Compound, Space group, System, Theory, Principal ⁹Be hyperfine value (smallest in size) [MHz], Principal ⁹Be hyperfine value (middle in size) [MHz], Principal ⁹Be hyperfine value (largest in size) [MHz]
4H-silicon carbide, No. 186, "complex formed by a beryllium atom occupying a silicon lattice site and the oxygen interstitial (Be_Si–Oᵢ), 4H polytype, charge -1, spin 1/2, on the quasi-cubic site of Si, about Cs symmetry, nucleus: Be with 1 O at 1.78 Å and 3 C at 1.82 to 1.92 Å, part of the defect, 2.47 Å from the atom with the most spin", HSE06 hybrid DFT, -0.32, -0.83, -2.46